Calculated properties

formula & system & functional & remark & electrostatic potential step ΔV (upper minus lower vacuum) [V] \\
\hline
single-layer PtS$_2$ stacked on polar single-layer CuGaP$_2$Se$_6$ & (√3×√3)R30° on (1×1), polar layer strained to fit, with PtS$_2$ on its Cu-bearing face and its dipole pointing toward that face & rev-vdW-DF2 & not checked against measurements; the polarity is only the starting one, as the polar layer doesn't keep both & -0.471 \\
an α-In2Se3-type monolayer of GaInTe3 (Te-Ga-Te-In-Te from the bottom) & the polar form is the one with its fourfold metal below, in the reversed form with its fourfold metal above, on the polar form's lattice & r2SCAN & not checked against measurements; the reversed form is unstable & 0.799 \\
single H-MoTe$_2$ sheet lying on a polar single sheet of CuGaP$_2$Se$_6$ & √3×√3 on 1×1 cells, rotated by 30°, the polar layer strained to fit, the polar layer's dipole away from H-MoTe2, which lies on its side without the Cu & HSE06-D3(BJ) on r2SCAN+rVV10 geometries & not checked against measurements; the polarity is only the starting one, as the polar layer doesn't keep both & -0.047 \\
an α-In2Se3-type monolayer of Ga2Se2Te (Se-Ga-Se-Ga-Te from the bottom) & the polar form is the one with its fourfold metal below, in the reversed form with its fourfold metal above, on the polar form's lattice & r2SCAN & not checked against measurements & 1.458 \\